Calculated properties

- trigonal Ga3P2As (space group P3m1), -0.75% (0001) biaxial strain: GW (G0W0@PBE) calculated band gap 1.77 eV
- orthorhombic MoYN3 (space group Cmcm): r²SCAN+SOC (remark: doubtful) hole mass (harmonic mean over directions) 0.757 m_e
- WMoNiAl (space group F-43m), on the lattice of TaMoNiAl: PET-OMat-S (machine-learned potential) lowest optical phonon at the zone centre (negative if imaginary) 131.6 cm⁻¹
- tetragonal SnInMg2Sr (space group I4mm), +5.4% shear deformation between [110] and [001]: HSE06 hybrid DFT calculated band gap 0.00 eV
- orthorhombic InTi3 (space group Fmmm): PET-OMAD-S (machine-learned potential) volume 17.5 Å³/atom
- monoclinic Sn2ZrHfS8 (space group C2/m): DFT (PBEsol) mean electron effective mass 0.27 m_e
- tetragonal SnTi2 (space group I4/mmm): PBEsol+SOC density of states within about 0.2 eV of the Fermi level 1.064 states/eV per atom
- rhombohedral Y3In2Sc2N7 (space group R3m): r²SCAN+D3(BJ)-ATM hole mass (harmonic mean over directions) 0.629 m_e
- orthorhombic Ir2Sc3YMg4 (space group Amm2), -0.75% (010) biaxial strain: DFT (PBEsol) volume 20.9 Å³/atom
- tetragonal Ga3AgAs2Te2 (space group P-4m2): r2SCAN meta-GGA (remark: doubtful: the gap is so narrow that the bands may be inverted) mean electron effective mass 0.04 m_e
- CrSeTe (space group P3m1): HSE03 largest spin moment on one atom 3.115 μB
- SrZn2Ge2 (space group C2/m): HSE06 hybrid DFT (remark: doubtful: it includes the strain energy of another functional's geometry) formation energy -0.39 eV/atom
- rhombohedral InTlSr2Br6 (space group R3): r2SCAN meta-GGA lattice constant a 8.148 Å, lattice constant c 20.41 Å, density 4.133 g/cm³, mean distance to the nearest neighbour 3.089 Å, mean distance from Br to its 4 nearest neighbours 3.200 Å
- rhombohedral ZrHf2CN (space group R3m): HISS calculated band gap 0.00 eV
- CaAg3Ga2 (space group Cmmm), +2% biaxial strain in the (001) plane, other dimensions held: rev-vdW-DF2 (remark: doubtful) energy relative to the unstrained cell 7.269 meV/atom
- KLiMgTe2 (space group I-4m2): DFT (PBEsol) static dielectric constant 11.7
- cubic GaZr3 (space group Pm-3n): HSE06 hybrid DFT bulk modulus 106 GPa
- trigonal Mn2LuSb2 (space group P-3m1): DFT (PBEsol) (remark: doubtful) density 7.950 g/cm³, lattice constant c 6.814 Å, mean distance from the Lu site to its 6 nearest neighbours 3.017 Å
- tetragonal NbAlPb2O6 (space group I4/m): optPBE-vdW lowest optical phonon at the zone centre (negative if imaginary) 44.22 cm⁻¹
- monoclinic ScSb3Ga4O12 (space group P2): MACE-MPA-0+D3(BJ) (machine-learned potential) volume 13.1 Å³/atom
- monoclinic GaIn3P3As (space group Cm), -2.4% (001) biaxial strain: DFT (PBEsol) volume 24.0 Å³/atom
- KNa2POS3 (space group Cm), +1.5% biaxial strain in the (001) plane: r2SCAN meta-GGA volume 22.2 Å³/atom
- tetragonal RhPdBaGe2 (space group I-4m2): optB86b-vdW (remark: doubtful: it relaxed to a cell whose proportions differ from the given one's by over 8%) formation energy -0.68 eV/atom
- hexagonal GaSc3O (space group P6_3/mmc): DFT (PBEsol) transverse speed of sound in a polycrystal 3.793 km/s, elastic Debye temperature 494.6 K